Computed values

According to TM, tetragonal TaRhPt₂ (P4/mmm, #123) has a formation energy per atom of -0.7 eV/atom.

At the revTPSS level, tetragonal BeZnSnPbAs₄ (I4̄, #82) (remark: doubtful: it includes the strain energy of another functional's geometry) shows a formation energy per atom of -0.1 eV/atom.

At the r2SCAN+rVV10 level, trigonal W₂MnSe₄Te₂ (P3m1, #156) (remark: not the ground state) shows a formation energy per atom of -0.4 eV/atom.

At the MACE-MPA-0 (machine-learned potential) level, tetragonal MgGa₂Zn₂ (I4/mmm, #139) shows a formation energy per atom of 0.0 eV/atom.